[r2SCAN+D3(BJ)] triclinic Cd2ZnTe3 [P1], copper atom occupying a zinc lattice site (site 2 of 2), 1/4 substitution: energy of substitution = 1.39 eV
[hybrid DFT (HSE06)] orthorhombic Sr2TaNb4CO8 [Fmm2], middle dopant–dopant configuration: density of states within about 0.4 eV of the Fermi energy = 0.132 states/eV per atom